DFT results

Crystal; Case; Functional; Remark; Tilt of the tails from the surface normal [degrees]
bare AlN(10-10); ordered monolayer of the thiol C7H8S (R-SH → RS* + H*, R = benzyl, H* on a surface anion), 3.24 molecules per nm², 1 per cell; rev-vdW-DF2; "this kind of calculation missed its lab check; such tilts were far too large"; 41
bare tetragonal SrTiO3(001), TiO2-ended; ordered monolayer of the sulfonic acid C4H10O3S (R-SO3H → RSO3* + H*, R = butyl, H* on a surface anion), 3.3 molecules/nm², 1 per cell; rev-vdW-DF2; "this kind of calculation missed its lab check; such tilts were far too large"; 50
bare (0001)-oriented ruthenium surface; ordered monolayer of the carboxylic acid C19H38O2 (R-COOH → RCOO* + ½ H2, R = octadecyl), 5.29 molecules/nm², 1 per cell; rev-vdW-DF2; "this kind of calculation missed its lab check; such tilts were far too large"; 11